formula & system & theory & remark & result \\
\hline
a-SiO2 (4.1 OH/nm²) & reaction CHO2* + H2 → HCOOH + H* at a full inhibitor layer of HCOOH (bound by HCOOH + OH* → CHO2* + H2O; 4.1 per nm²), 1.45 nm² supercell, gas pressure 10 Pa & transition-state theory on HSE06-D3(BJ)//r2SCAN+rVV10 & r2SCAN+rVV10 missed its lab check on layers' densities and losses; one patch of a glass that a learned potential made; the loss may only thin the layer; the slab has a lower form & log10 of the net rate per site in s⁻¹ at 150 °C, for this reaction in the absence of competing ones -12.0; log10 of the net rate per site in s⁻¹ at 250 °C, for this reaction in the absence of competing ones -9.3; log10 of the net rate per site in s⁻¹ at 350 °C, for this reaction in the absence of competing ones -7.6; log10 of the net rate per site in s⁻¹ at 450 °C, for this reaction in the absence of competing ones -6.3 \\
a-Si3N4 with 4.3 NH2/nm² and 4.3 NH/nm² & reaction [C11H19O2]* + RuO4 → [C11H19O2]O2RuO2* at a full inhibitor layer of 2,2,6,6-tetramethyl-3,5-heptanedione (enol) (bound by Hthd + NH2* → C11H19O2* + NH3; 1.7 per nm²), less one molecule per cell,, 1.16 nm² supercell, gas pressure 10 Pa & transition-state theory on optB88-vdW//r2SCAN+rVV10 & not checked against measurements; its edge-sharing tetrahedra may be unusually reactive; one patch of a glass that a learned potential made; the product can fall back, so it assumes a further step that takes 1 s; the reference layer relaxed to a lower form; the slab has a lower form; with estimated vibrations & log10 of the net rate per site in s⁻¹ at 150 °C, for this reaction in the absence of competing ones 2.0; log10 of the net rate per site in s⁻¹ at 250 °C, for this reaction in the absence of competing ones -0.8; log10 of the net rate per site in s⁻¹ at 350 °C, for this reaction in the absence of competing ones -2.7 \\
clean Ru(0001) & reaction [CH3O3S]* + HfCp(NMe2)3 → NMe2* + [CH3O3S]Hf(C5H5)(NMe2)2* (HfCp(NMe2)3 = (cyclopentadienyl)tris(dimethylamido)hafnium) at a full inhibitor layer of methanesulfonic acid (bound by MeSO3H → CH3SO3* + ½ H2; 5.7 per nm²), less one molecule per cell,, 1.57 nm² supercell, gas pressure 10 Pa & transition-state theory on rev-vdW-DF2//r2SCAN+rVV10 & not checked against measurements; from a constrained structure, not a true saddle; the final products' energy is unknown; with estimated vibrations & log10 of the net rate per site in s⁻¹ at 150 °C, for this reaction in the absence of competing ones -36.9; log10 of the net rate per site in s⁻¹ at 250 °C, for this reaction in the absence of competing ones -31.2; log10 of the net rate per site in s⁻¹ at 350 °C, for this reaction in the absence of competing ones -27.3 \\
clean W(110) & reaction HfCp2Me2 → Hf(C5H5)2Me* + Me* (HfCp2Me2 = bis(cyclopentadienyl)dimethylhafnium) at a full inhibitor layer of bis(dimethylamino)dimethylsilane (bound by SiMe2(NMe2)2 → SiC4H12N* + C2H6N*; 1.3 per nm²), less one molecule per cell,, 1.48 nm² supercell, gas pressure 10 Pa & transition-state theory on rev-vdW-DF2//r2SCAN+rVV10 & not checked against measurements; the product can fall back, so it assumes a further step that takes 1 s; with estimated vibrations & log10 of the net rate per site in s⁻¹ at 150 °C, for this reaction in the absence of competing ones -6.2; log10 of the net rate per site in s⁻¹ at 250 °C, for this reaction in the absence of competing ones -5.1; log10 of the net rate per site in s⁻¹ at 350 °C, for this reaction in the absence of competing ones -6.4 \\
a-Al2O3 (7.2 OH/nm²) & reaction O-H* + TiCl4 → O-TiCl3* + HCl, 1.11 nm² supercell, gas pressure 10 Pa & transition-state theory on r2SCAN+rVV10 & this method missed its lab check on sticking probabilities; one patch of a glass that a learned potential made; other bonds change too; the slab has a lower form; with estimated vibrations & log10 of the net rate per site in s⁻¹ at 150 °C, for this reaction in the absence of competing ones 4.3; log10 of the net rate per site in s⁻¹ at 250 °C, for this reaction in the absence of competing ones 4.2; log10 of the net rate per site in s⁻¹ at 350 °C, for this reaction in the absence of competing ones 4.2; log10 of the net rate per site in s⁻¹ at 450 °C, for this reaction in the absence of competing ones 4.1 \\
amorphous HfO2 with 6.7 OH per nm² & reaction [C5H13O2Si]* + Ru(EtCp)2 → EtCp* + [C5H13O2Si]Ru(EtCp)* (Ru(EtCp)2 = bis(ethylcyclopentadienyl)ruthenium) at a full inhibitor layer of trimethoxy(propyl)silane (bound by Si(nPr)(OMe)3 + H* → SiC5H13O2* + CH4O; 2.5 per nm²), 1.19 nm² cell, gas at 10 Pa & transition-state theory on rev-vdW-DF2//r2SCAN+rVV10 & not checked against measurements; from a constrained structure, not a true saddle; one patch of a glass that a learned potential made; the final products' energy is unknown; with estimated vibrations & log10 of the net rate per site in s⁻¹ at 150 °C, for this reaction in the absence of competing ones -56.0; log10 of the net rate per site in s⁻¹ at 250 °C, for this reaction in the absence of competing ones -45.7; log10 of the net rate per site in s⁻¹ at 350 °C, for this reaction in the absence of competing ones -38.6 \\
TiN (100), bare & reaction CF3C2H4SH → C3H4F3S* + H* (by S-H scission, on the surface's metal atoms), 1.16 nm² supercell, gas pressure 10 Pa & transition-state theory on r2SCAN+rVV10 & this method missed its lab check on sticking probabilities; a structure isn't fully relaxed; assumes that the H is carried off & log10 of the net rate per site in s⁻¹ at 150 °C, for this reaction in the absence of competing ones 4.3; log10 of the net rate per site in s⁻¹ at 250 °C, for this reaction in the absence of competing ones 3.9; log10 of the net rate per site in s⁻¹ at 350 °C, for this reaction in the absence of competing ones 3.3; log10 of the net rate per site in s⁻¹ at 450 °C, for this reaction in the absence of competing ones 2.8 \\